With rev-vdW-DF2, we obtain for Sn5C4Ge in P3m1 a density of states within about 0.2 eV of the Fermi level of 0.226 states/eV per atom.
Calculations on TiTaC2 in R-3m (-1.5% (0001) biaxial strain) with DFT (PBEsol) yield a lattice constant a of 3.051 Å, a lattice constant c of 15.26 Å, a density of 10.24 g/cm³, a mean distance to the nearest neighbour of 2.164 Å, a shortest distance from Ti to its first shell of neighbours of 2.156 Å and a longest distance from Ti to its first shell of neighbours of 2.156 Å.